Within rVV10, Ge2ScSbSe5 (R3m) (remark: doubtful: differences from other cells or methods may come from unequal k-meshes, smearings or other settings) is found to have a lowest optical phonon at the zone centre (negative if imaginary) of 25.71 cm⁻¹.
Sc3PS2 (Immm) was studied in DFT (PBEsol), where its lowest optical phonon at the zone centre (negative if imaginary) equals 144.3 cm⁻¹.
Within PET-OMat-S (machine-learned potential), NaO3 (P21) (-0.5% uniaxial strain along [001]) is found to have a lowest optical phonon at the zone centre (negative if imaginary) of 87.00 cm⁻¹.
antifluorite Rh2As was studied in HSE12, where its lowest optical phonon at the zone centre (negative if imaginary) equals 243.7 cm⁻¹.
Within r2SCAN meta-GGA, CdZn4Se5 (R3m) is found to have a lowest optical phonon at the zone centre (negative if imaginary) of 31.05 cm⁻¹, a mean lattice thermal conductivity at 300 K of 6.908 W/(m K), a lattice thermal conductivity across the c axis at 300 K of 7.881 W/(m K) and a mean lattice thermal conductivity at 300 K with a single isotope of each element of 7.150 W/(m K).
InN (-1.6% [11-20] uniaxial strain) was studied in vdW-DF2, where its lowest optical phonon at the zone centre (negative if imaginary) equals 81.95 cm⁻¹.
Within PET-OMat-S (machine-learned potential), C15 NbCr2 (Fd-3m) (-0.8% uniaxial strain along [001]) is found to have a lowest optical phonon at the zone centre (negative if imaginary) of 188.8 cm⁻¹.
Within DFT (PBEsol), Ru2C (Pnnm) (fixed Co2C cell) is found to have a lowest optical phonon at the zone centre (negative if imaginary) of 162.5 cm⁻¹.
Within r2SCAN meta-GGA, Pd2Cu2Sn (I4mm) (fixed Au2Cu2Sn cell) is found to have a lowest optical phonon at the zone centre (negative if imaginary) of 56.74 cm⁻¹.
CsAgMgTe2 (I-4m2) (on the lattice of CsAgCdTe2) was studied in DFT (PBEsol), where its lowest optical phonon at the zone centre (negative if imaginary) equals 44.08 cm⁻¹, its mean electronic relative permittivity equals 6.349, its long-wavelength refractive index (mean over directions) equals 2.520 and its birefringence (extraordinary less ordinary index) equals -0.156.
Zn6TiO8 (Fm-3m) was studied in DFT (PBEsol), where its lowest optical phonon at the zone centre (negative if imaginary) equals 60.38 cm⁻¹, its mean electronic relative permittivity equals 5.314, its long-wavelength refractive index (mean over directions) equals 2.305 and its birefringence (extraordinary less ordinary index) equals 0.000.
Within HSE12s, V5Pt (Cmmm) is found to have a lowest optical phonon at the zone centre (negative if imaginary) of 144.6 cm⁻¹.